At the r2SCAN+rVV10 with HSE06 band edges level, a zircon-type YVO₄(100)/hexagonal CdSe(101̄0) heterostructure shows a barrier height for holes going from YVO₄ to CdSe of -2.99 eV and a barrier height for electrons going from CdSe to YVO₄ of 0.01 eV.